Calculated properties

optB88-vdW on rev-vdW-DF2 geometries gives an ordered monolayer of the alcohol C4H10O (R-OH → RO* + H*, R = butyl, H* on a surface anion) on clean β-Ga2O3 (010) surface (remark: this kind of calculation missed its lab check; at one density or more, includes a rearrangement of the surface) a packing density with the lowest energy per molecule among 1.46, 2.91 and 4.37 of 1.46 molecules/nm².
optB88-vdW on rev-vdW-DF2 geometries predicts that an ordered monolayer of the amine C4H11N (R-NH2 → RNH2*, R = butyl) on bare AlN(10-10) (remark: this kind of calculation missed its lab check; at one density or more, protons moved, so the layer isn't quite the equation's product) has a packing density with the lowest energy per molecule among 2.59, 3.24 and 4.32 of 2.59 molecules/nm².
rev-vdW-DF2 predicts that an ordered monolayer of the sulfonic acid C8H18O3S (R-SO3H → RSO3* + H*, R = octyl, H* on a surface anion) on pristine RuO2(110) (remark: this kind of calculation missed its lab check; r2SCAN+rVV10's magnetism here may be an artefact; at one density or more, not every molecule is bonded to the surface; at one density or more, protons moved, so the layer isn't quite the equation's product; at one density or more, without spin, though the layer may be magnetic) has a packing density with the lowest energy per molecule among 2.55, 3.4 and 5.1 of 2.55 molecules/nm².
rev-vdW-DF2 gives an ordered monolayer of the thiol C8H18S (R-SH → RS* + H*, R = octyl, H* on a surface anion) on bare tetragonal SrTiO3(001), TiO2-ended (remark: this kind of calculation missed its lab check; at one density or more, protons moved, so the layer isn't quite the equation's product) a grafting density that minimizes the energy per molecule (candidates 3.3 and 4.95) of 4.95 molecules/nm².
rev-vdW-DF2 gives an ordered monolayer of the thiol C6HF5S (R-SH → RS* + ½ H2, R = pentafluorophenyl) on clean Ni(111) (remark: this kind of calculation missed its lab check; at one density or more, a lower structure may have been missed) a packing density with the lowest energy per molecule among 2.75, 3.21 and 3.85 of 3.21 molecules/nm².
r²SCAN+rVV10 on rev-vdW-DF2 geometries gives an ordered monolayer of the carboxylic acid C7H6O2 (R-COOH → RCOO* + ½ H2, R = phenyl) on pristine TiC(100) (remark: this kind of calculation missed its lab check) a packing density with the lowest energy per molecule among 3.06, 3.57 and 4.29 of 4.29 molecules/nm².
rev-vdW-DF2 gives an ordered monolayer of the phosphonic acid C18H39O3P (R-PO(OH)2 → RPO3* + H2, R = octadecyl) on clean Co(0001) (remark: this kind of calculation missed its lab check) a packing density with the lowest energy per molecule among 3.17, 3.81 and 4.76 of 4.76 molecules/nm².
optB88-vdW on rev-vdW-DF2 geometries gives an ordered monolayer of the phosphonic acid C12H11O3P (R-PO(OH)2 → RPO3H* + ½ H2, R = biphenyl-4-yl) on bare Au(111) (remark: this kind of calculation missed its lab check; without the herringbone reconstruction) a packing density with the lowest energy per molecule among 3.43, 3.92 and 4.58 of 4.58 molecules/nm².